First-principles data

transition-state theory on rev-vdW-DF2//r2SCAN+rVV10 predicts that Mo(CO)6 adsorbed on a full inhibitor layer of butanoic acid (bound by nPrCOOH + OH* → C4H7O2* + H2O; 3.4 per nm²), less one molecule per cell, on amorphous SiO$_{2}$ with 4.1 OH per 100 Å² of surface (supercell area 1.45 nm², p$_{gas}$ = 10 Pa) (remark: not checked against measurements; one patch of a glass that a learned potential made; the slab has a lower form; with estimated vibrations) has a log10 of the equilibrium fractional coverage of the molecular (non-dissociated) precursor state at 250 °C, ignoring its reactions of -7.4. rev-vdW-DF2 on r2SCAN+rVV10 geometries predicts that a single Cu adatom on suspended single-layer 1H-MoS$_{2}$ in which one vertical S pair is replaced by O (remark: the same calculation in r2SCAN+rVV10 missed its lab check) has an energy at the penetration transition state, referenced to the free atom of 2.72 eV and an energy difference between the penetration transition state and an adatom on the pristine sheet, positive if the transition state is higher of 4.07 eV. scalar-relativistic ωB97M-V gives an isolated pair of neutral H and Nb atoms (lowest electronic state found, relative to the separate atoms) (remark: not checked against measurements) an interaction energy ΔE$_{int}$ at 0.25 Å of 542.5 eV, an interaction energy ΔE$_{int}$ at 0.3 Å of 376.0 eV, an interaction energy ΔE$_{int}$ at 0.35 Å of 271.9 eV, an interaction energy ΔE$_{int}$ at 0.4 Å of 200.3 eV, an interaction energy ΔE$_{int}$ at 0.45 Å of 148.9 eV and an interaction energy ΔE$_{int}$ at 0.5 Å of 111.4 eV. r2SCAN+rVV10//rev-vdW-DF2 predicts that the reaction HCl* + O* → OH* + Cl* on Si-terminated C54-TiSi2(111) (remark: not checked against measurements) has a ΔE$_{rxn}$ (species adsorbed separately) of -0.62 eV. r2SCAN with half a core hole gives an O atom (neighbours Ga at 1.82 Å (which has 4 O), In at 2.18 Å (6 O), In at 2.21 Å (6 O); 2.76 Å from the defect) at an O vacancy (charge 0; the missing O was bonded to 2 In and 1 Zn; nearest metals In at 1.4 Å, In at 2.1 Å, Zn at 2.2 Å, In at 3.2 Å and Zn at 3.3 Å) in amorphous In-Ga-Zn oxide (In:Ga:Zn = 5:1:3) (1 eV broadening, energy scale calibrated to ZnO's measured peak) (remark: not checked against measurements; a learned potential made the glass) a peak absorption cross section at the oxygen K edge (1st peak out of 3) of 1.58 Mb, an O K-edge XAS intensity at the top of peak 2 of 3 (as a cross section) of 0.88 Mb and an O K-edge XAS peak height (absolute cross section, 3rd of 3 peaks) of 0.36 Mb. rev-vdW-DF2 gives the reaction Mo(Cp)* → Mo(cyclo[CCHCHCHCH])* + H* on Mo(111) (remark: this method puts whole depositions too far uphill) a ΔE$_{rxn}$ (species adsorbed separately) of 0.25 eV. transition-state theory on r2SCAN+rVV10 gives the reaction RuO4 → RuO3* + O* at a full inhibitor layer of aniline (bound by aniline → C6H6N* + ½ H2; 1.9 per nm²), less one molecule per cell, on bare Ru(0001) slab (supercell area 1.57 nm², p$_{gas}$ = 10 Pa) (remark: not checked against measurements; an unconfirmed saddle; with estimated vibrations) a base-10 logarithm of the per-site net rate in s⁻¹ at 150 °C, assuming no competing reactions of 4.3, a base-10 logarithm of the per-site net rate in s⁻¹ at 250 °C, assuming no competing reactions of 4.3 and a base-10 logarithm of the per-site net rate in s⁻¹ at 350 °C, assuming no competing reactions of 4.2. r²SCAN predicts that a pair made of substitutional carbon on the oxygen site and substitutional silicon on the hafnium site (CO–SiHf) in monoclinic HfO$_{2}$ (No. 14) (charge +3, at a 3-fold site of O, C1 symmetry, atom: the defect's Si, with 4 O and 1 C as neighbours) has an on-site force constant along the stiffest axis (all other atoms fixed) of 40.8 eV/Å², an on-site force constant along the intermediate principal axis (all other atoms fixed) of 29.5 eV/Å² and a self-force constant along the softest principal axis with the rest of the lattice frozen of 20.8 eV/Å². RPBE + transition-state theory with r2SCAN vibrations gives the aluminum self-interstitial ($\mathrm{Al_{i}}$) in Pt$_{2}$Al$_{3}$ (No. 164) (remark: the same calculation in r2SCAN missed its lab check on diffusion in compounds) a base-10 logarithm of the c-axis defect diffusivity in cm²/s at 300 °C of -7.0. RPBE on rescaled r2SCAN geometries gives a free-standing [110] NW (diameter 0.61 nm) of Al$_{3}$Ti (No. 139) (D022 structure, 10 atoms per repeat, as Al7Ti3) a N(E$_{F}$) of 0.768 states/(eV atom). CCSD(T)//ωB97X-D3(BJ) predicts that the gas-phase dissociative electron attachment e⁻ + GeMeI3 → GeMeI2⁻ + I (remark: not checked against measurements) has a thermodynamic threshold (T = 0 K) of -0.52 eV. PBE0-D3(BJ)//ωB97X-D3(BJ) predicts that the gas-phase ion-pair formation e⁻ + Mo(NtBu)2H2 → Mo(NtBu)H2⁻ + NtBu⁺ (rearranged) + e⁻ (remark: not checked against measurements; the double hybrid and the other functionals disagree) has a thermodynamic threshold (T = 0 K) of 9.80 eV. scalar-relativistic ωB97M-V gives an isolated pair of neutral Li and Se atoms (lowest electronic state found, relative to the separate atoms) (remark: not checked against measurements) an interaction energy ΔE$_{int}$ at 1.4 Å of 3.443 eV, an interaction energy ΔE$_{int}$ at 1.5 Å of 1.440 eV, an interaction energy ΔE$_{int}$ at 1.6 Å of 0.044 eV, an interaction energy ΔE$_{int}$ at 1.8 Å of -1.721 eV and an interaction energy ΔE$_{int}$ at 2 Å of -2.665 eV. ωB97X-D3(BJ) gives gaseous Y(MeCp)2⁺ (singlet, cation of: bis(methylcyclopentadienyl)yttrium) a q$_{Hirshfeld}$(Y) of 0.85 e, a least positive Hirshfeld charge on one methylcyclopentadienyl ligand of 0.07 e and a most positive Hirshfeld charge on one methylcyclopentadienyl ligand of 0.08 e. RPBE//r2SCAN+rVV10 gives the reaction SiH3CH3(g) → SiH2CH3* + H* (dissociative adsorption) at the two atoms of one dimer (bare Si and bare Si) on clean Si(001)-(2×1) with a subsurface Sn atom under the reaction site (in-plane supercell area 2.36 nm²) (remark: not checked against measurements) an adsorption energy of the reactant before it reacts (negative values mean binding) of 0.08 eV and a reaction energy relative to the separated reactants of -1.63 eV. harmonic transition-state theory on RPBE//rev-vdW-DF2 predicts that the reaction cyclo[CH2CH2CH2CHCHCH]* → chd* + H* on Si-terminated Mo3Si(110) (chd: 1,3-cyclohexadiene) has a log10(k$_{f}$/s⁻¹) at 200 °C of 0.5, a log10(k$_{f}$/s⁻¹) at 300 °C of 2.6, a log10(k$_{f}$/s⁻¹) at 400 °C of 4.1 and a log10 of the reverse reaction rate per site in s⁻¹ at unit coverages and 300 °C of 8.0. PBEsol predicts that antipolar orthorhombic (Pbca) ZrO2 with Ni on 9.38% of the cation sites and compensating vacancies on 4.69% of the O sites (stress-free, one quasi-random Zr29Ni3O61 cell) (remark: not checked against measurements) has a short lattice constant of the pseudocubic cell of 5.039 Å, an intermediate axis length of the pseudocubic unit cell of 5.109 Å and a max(a$_{pc}$, b$_{pc}$, c$_{pc}$) of 5.178 Å. harmonic transition-state theory on rev-vdW-DF2 predicts that the reaction AlH2Cl* → AlH2* + Cl* on Ir(111) (remark: this method missed its lab check on barriers; a bond is so stretched that an adsorbate may be little more than its pieces; the barrier may be far too high, as the path may not begin at the reactant's lowest pose) has a log10(k$_{f}$/s⁻¹) at 200 °C of -1.4, a log10(k$_{f}$/s⁻¹) at 300 °C of 1.1, a log10(k$_{f}$/s⁻¹) at 400 °C of 2.8 and a log10 of the reverse reaction rate per site in s⁻¹ at unit coverages and 300 °C of 10.4. RPBE//r2SCAN+rVV10 gives the reaction Ge2H6(g) → GeH3* + GeH3* (dissociative adsorption) at two neighbouring rebonded atoms at a step's foot (bare Si and bare Si) on H-covered Si(001)-(2×1) with rebonded SB step edges, apart from the reacting sites (in-plane supercell area 4.73 nm²) (remark: not checked against measurements; other bonds change too; the product isn't quite the equation's) a reaction energy relative to the separated reactants of -0.77 eV. HSE06 gives a pair made of the carbon vacancy and interstitial hydrogen ($\mathrm{V_{C}}$–$\mathrm{H_{i}}$) in 3C-SiC (energetically preferred configuration in each charge state) (remark: not checked against measurements) a lowest principal value of the defect elastic dipole, q = +1, Fermi energy at the valence-band maximum (expansion positive) of -7.9 eV, an intermediate principal component of the defect elastic dipole in charge state +1, Fermi energy at the valence-band maximum, positive for a defect that expands the host of -1.1 eV and a largest principal value of the elastic dipole tensor in charge state +1 with the Fermi level at the VBM (positive for lattice expansion) of 12.6 eV. transition-state theory on r2SCAN+rVV10 predicts that tricarbonyl(1,3-cyclohexadiene)ruthenium adsorbed on amorphous TiO$_{2}$ with 4.1 OH per 100 Å² of surface (supercell area 1.46 nm², p$_{gas}$ = 10 Pa) (remark: not checked against measurements; one patch of a glass that a learned potential made) has a log10 of the equilibrium fractional coverage of the molecular (non-dissociated) precursor state at 250 °C, ignoring its reactions of -6.1. r2SCAN with semicore states predicts that an In atom (bonded to 6 O at 2.15 to 2.42 Å) in am-In$_{2}$O$_{3}$ (defect-free, melt-quenched sample 4) (remark: such values missed their lab check, which had only other elements; a learned potential made the glass) has a nuclear quadrupole interaction constant C_Q(¹¹⁵In) of 137 MHz. ωB97M-V/SMD//B3LYP-D4 with no outer waters predicts that aqueous [Ru(C4H4O6)(H2O)4]⁺ (octahedral, doublet, ligand bound by 1 alcohol O and 1 carboxyl O, protonated at alcohol O and carboxyl O; ligand, in any protonation state: L-tartrate) has an IAO net charge q(Ru) of 1.33 e, an intrinsic atomic orbital charge on the L-tartrate ligand of -1.08 e, an average H2O ligand charge (IAO) of 0.19 e, a most positive IAO partial charge among the hydrogen atoms of 0.448 e and an unpaired spin population on the Ru atom of 0.85. dielectric-dependent range-separated hybrid r2SCAN predicts that adsorbed Ni atom (Ni_ad) on free-standing monolayer 1T-HfSe$_{2}$ (remark: a charge is only barely stable) has a favored charge state with the Fermi energy at the gap centre of 0.00 e, an upper limit of the stable charge-state range of 2 e and a stable charge state, min. of -1 e.